formula & symmetry & functional & result \\
\hline
GeSiTa$_{2}$Zr$_{2}$ & P4mm & PET-MAD-S 1.6 (machine-learned potential) & bulk elastic modulus 149 GPa \\
cadmium zirconate & Pnma & PBEsol & m$_{e}$* 0.35 m0 \\